## Cs₂KAg₃O₆ (#12)
MACE-MPA-0 (machine-learned potential) results
E_form: -0.71 eV atom⁻¹

## AuSbO2 (C2/m)
DFT-LDA results
remark: doubtful: it includes the strain energy of another functional's geometry
E_form: -0.89 eV atom⁻¹

## Hg5MgSe5Te (Pmm2)
GGA-PBEsol results
E_form: -0.32 eV atom⁻¹

## CdSn₃Se₄ (#166), R3m order with 12% unlike pairs
MACE-MPA-0 (machine-learned potential) results
E_form: -0.45 eV atom⁻¹

## Ta2WSi2C5 (P3m1)
SCAN+rVV10 results
remark: doubtful: it includes the strain energy of another functional's geometry
E_form: 0.13 eV atom⁻¹

## HfMoCo₂Si₄ (#47)
GGA-PBEsol results
E_form: -0.39 eV atom⁻¹

## FeIr₂Ga₃ (#123)
GGA-PBEsol results
E_form: -0.33 eV atom⁻¹

## CO₂ (#225)
r2SCAN meta-GGA results
remark: doubtful: it includes the strain energy of another functional's geometry
E_form: 2.49 eV atom⁻¹

## BaBi2 (Fd-3m)
HSE06 hybrid DFT results
E_form: -0.65 eV atom⁻¹

## CoB (#141)
r2SCAN-L results
remark: doubtful: it includes the strain energy of another functional's geometry
E_form: -0.29 eV atom⁻¹

## SrRuCoO₆ (#162)
r2SCAN meta-GGA results
remark: doubtful: it includes the strain energy of another functional's geometry
E_form: -1.51 eV atom⁻¹

## Hf₄MoWPb₂ (#123)
MACE-MPA-0 (machine-learned potential) results
remark: doubtful: it relaxed to a cell whose proportions differ from the given one's by over 8%
E_form: -0.05 eV atom⁻¹

## Sc2TaCo2 (Cmmm)
r2SCAN+rVV10 results
E_form: -0.07 eV atom⁻¹

## Zn₂Si₂P₃As (#5)
GGA-PBEsol results
E_form: -0.28 eV atom⁻¹

## MgMoO₄ (#15)
rVV10 results
E_form: -2.45 eV atom⁻¹
observed: MgMoO4 (C2/m): formation enthalpy -2.384 eV/atom (298 K)

## Ta5Nb3N6 (C2/m)
r2SCAN meta-GGA results
E_form: -1.08 eV atom⁻¹

## SnSbO4 (I-4m2)
MACE-MPA-0 (machine-learned potential) results
E_form: -1.55 eV atom⁻¹

## GdPdSn (#189)
GGA-PBEsol results
E_form: -0.98 eV atom⁻¹

## In3ScO6 (R-3)
LAK results
E_form: -2.45 eV atom⁻¹

## ZnSnCl₆ (#147)
r2SCAN meta-GGA results
E_form: -1.12 eV atom⁻¹

## Cu₃SbS₄ (#38), Ima2 order
r2SCAN meta-GGA results
remark: doubtful: a label or description may not fit the structure that was computed
E_form: -0.26 eV atom⁻¹
observed: Cu3SbS4 (I-42m): formation enthalpy -200 kJ/mol (298 K, EMF)

## Ti₂Cr₂C₃N (#166)
WC results
remark: doubtful: it includes the strain energy of another functional's geometry
E_form: -0.79 eV atom⁻¹

## InGa3PSb3 (P3m1)
r2SCAN-L results
E_form: -0.18 eV atom⁻¹

## Ta5Fe4Cu (P4/mmm)
optB88-vdW results
remark: doubtful: it includes the strain energy of another functional's geometry
E_form: -0.10 eV atom⁻¹

## PbSnMg₂Se₄ (#160)
GGA-PBEsol results
E_form: -0.84 eV atom⁻¹

## PtMo₂Se₂Te₄ (#187)
OFR2 results
remark: doubtful: it includes the strain energy of another functional's geometry
E_form: -0.18 eV atom⁻¹

## CsBrF₆ (#166)
RPA@r2SCAN results
remark: doubtful: it includes the strain energy of another functional's geometry
E_form: -1.41 eV atom⁻¹

## CaLaPt₂Si₄ (#38)
r2SCAN+rVV10 results
E_form: -0.97 eV atom⁻¹

## Ca₂MgAuN (#123)
SOGGA results
E_form: -0.68 eV atom⁻¹

## Y₂Pt₃PdGa₂ (#156)
GGA-PBEsol results
E_form: -1.02 eV atom⁻¹

## orthorhombic La₂CuO₄
GGA-PBEsol results
E_form: -2.69 eV atom⁻¹

## Na₃TaO₄ (#121)
MACE-MPA-0 (machine-learned potential) results
E_form: -2.39 eV atom⁻¹